Simulation summary

At the GGA-PBEsol level, NiGe (space group P213) (on the lattice of NiSi) (remark: without LO-TO splitting) shows a highest zone-center phonon of 317 cm⁻¹.

At the MS1 level, InAlB2N4 (space group Pm) ([001] axis strained uniaxially by -2.25%) shows a volume of 9.0 Å³ per atom.

According to r2SCAN meta-GGA, CaSr3S4 (space group P4/mmm) (remark: doubtful) has an electron effective mass of 0.42 electron masses.

According to MACE-MPA-0 (machine-learned potential), MgAl2O4 spinel ([110] axis strained uniaxially by +1%) has an energy relative to the unstrained cell of 0.776 meV/atom and a uniaxial stress, positive in tension of 2.546 GPa.

According to PET-OMat-S (machine-learned potential), Ti3NbCu2Al6 (space group R3m) has a bulk modulus of 123 GPa.

According to GGA-PBEsol, MgY3O (space group Pm-3m) has a bulk modulus of 74 GPa.

At the HISS level, BaRuIrAs2 (space group I-4m2) shows a volume of 21.2 Å³ per atom.

According to PET-OMat-S (machine-learned potential), HfTiPdCu (space group P4mm) has a lowest optical phonon at the zone centre (negative if imaginary) of 114.8 cm⁻¹.